{"compound": "Al7PAs2Sb4", "space_group": "R3m", "system": "at 2 GPa", "method": "r²SCAN0", "calculated band gap Eg [eV]": 2.0}